Calculated properties

The etch step (*O)3SiF + HF(g) + MeOH(g) → (*O)2SiF2 + *OH + CH3OH(g) (HF breaking the Si-O back bond, with MeOH as the proton's relay) on OH-terminated SiO₂(101) (α-cristobalite, single silanols, 4.9 OH nm⁻²) (lateral cell size: 1.63 nm²) was studied in HSE06-D3(BJ)//r2SCAN+rVV10 with a ωB97M-V cluster correction (remark: not checked against measurements), where its co-adsorption energy of the two reactant molecules (negative if bound) equals -1.37 eV, its energy of the separated products relative to the separated reactants equals 0.20 eV and its reaction energy from separated reactants to adsorbed products equals -0.41 eV.
The etch step (*Si)2(*SiH)GeF + HF(g) + H2O(g) → (*Si)(*SiH)GeF2 + *SiH + H2O(g) (HF breaking the Ge-Si back bond, with H2O as the proton's relay; Ge in place of the reacting Si atom) on Si(100)-(2×1), with one H on each dimer atom (1.18 nm² cell) was studied in r2SCAN+rVV10 (remark: not checked against measurements), where its co-adsorption energy of both molecules before reaction (negative if bound) equals -1.05 eV, its net reaction energy including product desorption, relative to the separated reactants equals -0.07 eV, its reaction energy from the separated reactants to the adsorbed products, before desorption equals -0.54 eV and its ΔE_des of the gaseous product equals 0.47 eV.